Computed values

| Crystal | Space group | System | Method | Result | measured |
|---|---|---|---|---|---|
| Zr2BeB3 | Pmma | no spin | r2SCAN | shear modulus μ 189 GPa; Young's modulus (Y) 434 GPa | - |
| LiFeCr2O8 | C2/m | - | r2SCAN+U | average volume per atom 11.9 Å³/atom | - |
| chalcopyrite copper aluminum sulfide | - | - | HSE06 | calculated VBM–CBM gap 3.14 eV | band gap = 3.49 eV (chalcopyrite, direct) |
| LuYSnI$_{2}$ | No. 10 | - | HSE06 | calculated VBM–CBM gap 0.31 eV | - |
| Pt$_{2}$Ge$_{3}$Ir$_{2}$S$_{5}$ | No. 1 | - | r2SCAN | crystallographic density D$_{x}$ 9.67 g/cm^3; E$_{hull}$ (compound itself excluded from the hull) 51 meV atom⁻¹; cohesive energy 4.89 eV atom⁻¹ | - |
| KLaBiFeO$_{6}$ | No. 15 | double counting: following, kelvin: 600 | PBEsol+DMFT at 600 K | share of the density of states projected onto magnetic ions at the poorer gap edge in dynamical mean-field theory (0 if there is no gap or a wide band sets it) 1 % | - |
| Tl$_{3}$PaSe$_{4}$ | No. 217 | - | r2SCAN+rVV10 | crystallographic density D$_{x}$ 7.86 g/cm^3; E$_{hull}$ (compound itself excluded from the hull) 201 meV atom⁻¹; cohesive energy 3.83 eV atom⁻¹ | - |
| Hf$_{2}$FeSi$_{2}$ | No. 12 | - | r2SCAN | crystallographic density D$_{x}$ 9.95 g/cm^3; cohesive energy 6.09 eV atom⁻¹; electronic DOS g(E$_{F}$) 0.45 per eV per atom | - |
| Rb$_{3}$(SO$_{4}$)F | No. 215 | - | r2SCAN | formation energy per atom -2.19 eV atom⁻¹ | - |
| Fe2O(PO4) | C2/c | transition: Néel | r2SCAN+U fit to orders | Curie-Weiss temperature from energy mapping 122 K | - |
| GdPdAl | No. 62 | - | r2SCAN | crystallographic density D$_{x}$ 7.98 g/cm^3; E$_{hull}$ (compound itself excluded from the hull) -48 meV atom⁻¹; cohesive energy 4.77 eV atom⁻¹; electronic DOS g(E$_{F}$) 0.46 per eV per atom | - |
| ferrous oxide | No. 12 | - | r2SCANh | magnetic moment 0.28 μB per atom | - |